With GGA-PBE, we obtain for the (110) surface of cubic BAs (F-43m) (21.9 Å film) (remark: doubtful: it includes the strain energy of another functional's geometry) an E_surf of 1.48 J/m².

Calculations on the (100) surface of NbAs (I41md) (3.5 Å film) with GGA-PBE yield a work function of 4.83 eV.

With GGA-PBE, we obtain for a two-dimensional structure of CaCdH4O4 a theoretical largest energy gap near the Fermi level of 2.835 eV and a theoretical E_gap (HOMO-LUMO) of 2.835 eV.

Calculations on a (110) slab of MnO (about 9 Å thick, with Co for the outermost Mn) with GGA-PBE yield a net magnetization of 1.88 Bohr magnetons per atom.

Calculations on COSSi2 (Cc, No. 9) with GGA-PBEsol yield a static dielectric constant ε0 of 8.8.

With DFT-LDA, we obtain for the neutral Vac_{Ge} defect (site 7 of 7) in CGe7 (P3m1, No. 156) (32-atom cell) (remark: doubtful) a density of states within about 0.4 eV of the Fermi energy of 0.223 states/eV per atom.

With GGA-PBEsol, we obtain for the (100) surface of MgGeO3 (C2/m) (5.3 Å film) a CBM depth below vacuum of 4.64 eV.

With GGA-PBEsol, we obtain for H2KRb (P4/mmm, No. 123) a static dielectric constant ε0 of 9.0.

With DFT-LDA, we obtain for MoO6W (Pm, No. 6) (remark: doubtful: it includes the strain energy of another functional's geometry) an E_f of -2.32 eV/atom.

With r2SCAN meta-GGA, we obtain for the (010) surface of TiRuO4 (Cmmm) (10.0 Å film) a theoretical band gap Eg of 0.00 eV.

With rev-vdW-DF2, we obtain for a two-dimensional structure of HSi3 (P-3m1, No. 164) (1 layer) an ionization potential of 4.83 eV.

With LAK, we obtain for the Hf_{Zr} defect in Co7Ge6Zr4 (Im-3m, No. 229) (25% Hf) a density of states within about 0.4 eV of the Fermi energy of 0.431 states/eV per atom.

Calculations on polar orthorhombic O2Zr(100) surface (5.3 Å film) with HSE06@PBE (remark: doubtful: the cells may differ in a second way, such as a distortion that only some of them made, so their differences needn't come from the stated change) yield an ionization potential of 8.51 eV.

With GGA-PBEsol, we obtain for InO6TlV2 (R3, No. 146) a largest normal-mode wavenumber at the simulation cell's Brillouin-zone center of 934.9 cm-1 and an energy relative to the composition-weighted average of InVO3 and TlVO3 in their R-3 forms of -13.29 meV atom⁻¹.

With GGA-PBE, we obtain for CGe2Si4Sn (P3m1, No. 156) (remark: doubtful: the cell and its end members may not have kept one structure) an energy relative to the composition-weighted average of Si4Ge3Sn and Si4C3Sn in their P3m1 forms of 163.9 meV atom⁻¹.

In experiments on GeP2Zn (I-42d), the formation enthalpy is -0.251 eV/atom. With r²SCAN+D3(BJ), we obtain for chalcopyrite-type GeP2Zn an E_f of -0.28 eV/atom.

Calculations on STh(110) surface (Fm-3m, No. 225) (8.0 Å film) with r²SCAN+SOC (remark: doubtful: it includes the strain energy of another functional's geometry) yield an E_surf of 1.34 J/m².

Calculations on Na2IrO3 (C2/m) with GGA-PBE yield an average distance from Ir to its 6 nearest neighbors of 2.064 Å.

With GGA-PBEsol, we obtain for the Ni_{Co} defect (site 2 of 3) in CoFe (P3m1, No. 156) (8.33% Ni) a lattice constant a of 2.457 Å, a cell length c of 12.16 Å, an average distance from the dopant site to its 12 nearest neighbors of 2.458 Å and a volume change per atom of 0.198 %.

With PBE+D3(BJ), we obtain for InNbS2Se2 (Pm) a density of states within about 0.4 eV of the Fermi energy of 0.305 states/eV per atom.

With GGA-PBE, we obtain for the (110) surface of Mn2ZnAl (P4/mmm) (7.7 Å film) (remark: doubtful: it includes the strain energy of another functional's geometry) an E_surf of 2.01 J/m².

Calculations on a two-dimensional structure of GeS2Se2Sn (Pm, No. 6) (1 layer) with PBE+D3(BJ) (remark: doubtful) yield an ionization potential of 5.76 eV.

Calculations on Hf substituting for Ta in ZrTaC2 (R-3m) (1 in 7) with GGA-PBEsol yield a density of states within about 0.4 eV of the Fermi energy of 0.266 states/eV per atom.

Calculations on a neutral Si vacancy in Ge3Si (P-4m2) (32-atom cell) with GGA-PBEsol yield a mean radial shift ⟨Δr⟩ of the defect's first neighbours (negative if inward) of -0.348 Å and a maximum displacement of a host atom from its unrelaxed position of 0.373 Å.

Calculations on Ba2O9SrTi3 (P-3m1, No. 164) with HSE06 hybrid DFT yield a theoretical band gap Eg of 3.25 eV.

With r2SCAN meta-GGA, we obtain for elpasolite Cl6Cs2InNa(110) surface (7.4 Å film) an ionization potential of 7.19 eV.

With GGA-PBEsol, we obtain for F3MgNa (Cmcm, No. 63) a static dielectric constant ε0 of 6.3.

Calculations on Fe3Sn(110) surface (Fm-3m, No. 225) (4.2 Å film) with GGA-PBEsol yield a work function of 4.65 eV.

Calculations on Ge substituting for Al (site 1 of 3) in LuAl3O6 (R3) (1 in 12) with PBE+D3(BJ) (remark: doubtful: it includes the strain energy of another functional's geometry) yield a substitution energy E_sub of 5.27 eV.

Calculations on the (0001) surface of beta-Si3N4 (P63/m) (5.8 Å film) with RPBE yield an ionization potential of 5.96 eV.

With r2SCAN meta-GGA, we obtain for As3B5GaP3 (P3m1, No. 156) a lattice constant a of 3.362 Å and a cell length c of 17.03 Å.

With GGA-PBEsol, we obtain for the (110) surface of Ti3Sn2Sb2 (C2/m) (8.0 Å film) an E_surf of 0.96 J/m².